Formula  Symmetry  Case  Method  Mean electron effective mass [electron masses]
Cs3YBr6  Fm-3m, #225  -  DFT-r2SCAN  0.41
BeZn3Hg3S7  R3m, #160  -  DFT-PBE  0.10
LaYSc2O6  P-3m1, #164  [11-20]–[0001] shear strain: +5.4%  DFT-PBEsol  0.95
Ge3Sn2SiN8  Pm, #6  +3% uniaxial deformation along [100], cell otherwise fixed  PBEsol+D3(BJ)  0.21